Calculated properties

Y3Zn11 (Immm), r2SCAN structure, axes a < b < c | HSE06 + Boltzmann transport with a constant mean free path (remark: the same calculation in r2SCAN missed its lab check) | Hall carrier concentration nH at 295 K (from the magnitude of the mean RH): 2.89 ×10²² cm⁻³ | 295 K Hall mobility per nm of MFP: 1.34 cm2/V·s
low-density amorphous InGaZnO₄ (5.24 g/cm³) with one O atom replaced by N, parent site O, CN = 3: Ga (1.91 Å), Zn (1.95 Å), In (2.17 Å) | r2SCAN (remark: a learned potential made the glass; not checked against measurements, and a related check on crystals missed; a single hole may be bound too weakly; one site in one model; the holes would rather be in the valence band) | E_CBM - E(1+/0): 1.77 eV | E(1+/0) - E_VBM: -0.26 eV
reaction Ni(CH2CHCH2)(Cp)* + H* → Ni(CH2CHCH2)* + CpH* on Ni/Si-terminated NiSi(010) (axes b < a < c) | harmonic transition-state theory on optB88-vdW//rev-vdW-DF2 (remark: the same calculation in rev-vdW-DF2 missed its lab check on barriers; the path may rise further; only an estimate, as no saddle converged) | lg(kf/s⁻¹) at 200 °C, site-normalised, unit coverages: 4.2 | lg(kf/s⁻¹) at 300 °C, site-normalised, unit coverages: 5.6 | lg(kf/s⁻¹) at 400 °C, site-normalised, unit coverages: 6.6 | log₁₀(k_−1/s⁻¹), reverse step, per site with θ = 1 for each reacting adsorbate, T = 300 °C: -10.7
atomic H adsorbate on dimer-reconstructed Si(100)-(2×1) carrying one Br per dimer atom, coverage of 0.85 nm⁻² | r2SCAN+rVV10 (remark: a bond of the surface opens) | net QTAIM charge of the adsorbate: -0.67 e | adsorption-induced change in vacuum level, ΔE_vac: -0.06 eV | adsorbate spin magnetic moment from Hirshfeld partitioning (absolute value): 0.01 μB